r²SCAN+rVV10 run on amorphous SiO₂ surface with an OH density of 4.1 nm⁻², reaction O-H* + SiH3(NSi2H6) → O-SiH3* + disilazane (first ligand exchange), 1.45 nm² cell (remark: one patch of a glass that a learned potential made) finished: Bader atomic charge Q(Si) of the reacting atom in the transition-state structure = 2.89 e, Bader atomic charge Q(N) of the reacting atom in the transition-state structure = -2.12 e